{"formula": "Cs2RuO2Cl4", "sg": "I4/mmm", "case": "(100) surface, 3.6 Å film", "xc": "PBEsol", "surface energy per unit area [J m-2]": 0.14}
{"formula": "orthorhombic Ga2Co (010)", "sg": "#70", "case": "6.5 Å thin film", "xc": "HSE06", "remark": "doubtful: it includes the strain energy of another functional's geometry", "surface energy per unit area [J m-2]": 1.47}